{"compound": "(100)-oriented Ti4CN surface", "space_group": "I-4m2", "system": "8.3 Å thick film", "method": "GGA-PBEsol", "work function φ [eV]": 3.55}
{"compound": "(110)-oriented zinc-blende aluminum arsenide surface", "space_group": "F-43m", "system": "4.1 Å thick film", "method": "PET-OMat-S (machine-learned potential)", "surface energy per unit area [J m-2]": 0.58}
{"compound": "(11-20)-oriented Ga2In2As3Sb surface", "space_group": "R3m", "system": "4.2 Å thick film", "method": "GGA-PBEsol", "theoretical smallest direct gap [eV]": 1.536}
{"compound": "Ni4Pd3Pt2Fe3", "space_group": "P2/m", "method": "EAM (force field)", "bulk elastic modulus [GPa]": 171}
{"compound": "(11-20)-oriented lithium indium oxide surface", "space_group": "R-3m", "system": "4.8 Å thick film", "method": "PBE0@PBE", "theoretical smallest direct gap [eV]": 3.583}
{"compound": "(010)-oriented monoclinic hafnium oxide surface", "system": "10.4 Å thick film", "method": "MACE-MPA-0 (machine-learned potential)", "remark": "doubtful: the cell's symmetry or starting geometry may have kept it from a lower structure", "surface energy per unit area [J m-2]": 2.38}
{"compound": "boron nitride", "space_group": "Fmm2", "system": "freestanding sheet, 2 ML", "method": "r²SCAN", "EA [eV]": 1.28, "observed": "BN (cubic, F-43m): electron affinity -0.3 eV"}
{"compound": "(010)-oriented ordered Sc0.5In0.5N surface", "space_group": "Cmmm", "system": "18.3 Å thick film", "method": "GGA-PBE", "theoretical bandgap [eV]": 0.34}
{"compound": "ordered W0.8Mo0.2S2", "space_group": "Cm", "system": "freestanding sheet, 2 ML", "method": "MACE-MPA-0+D3(BJ) (machine-learned potential)", "cleavage energy E_cl [J m-2]": 0.50}
{"compound": "AlTiO3", "space_group": "R-3", "system": "lead atom occupying a titanium lattice site (PbTi), sublattice concentration 1/8", "method": "optB88-vdW", "average DOS within approximately ±0.4 eV of the Fermi level [states/eV per atom]": 0.264, "spin polarization P close to the Fermi level [%]": 76.67, "total magnetic moment per cell [Bohr magnetons]": 6, "largest single-site spin moment (m_max) [Bohr magnetons]": 0.819}
{"compound": "AlGa2InP2N2", "space_group": "Pm", "method": "MACE-MPA-0 (machine-learned potential)", "mean atomic volume [Å³ per atom]": 16.7}
{"compound": "ordered ZrS1.5Se0.5", "system": "freestanding sheet", "method": "GGA-PBE", "VBM depth below vacuum [eV]": 5.99}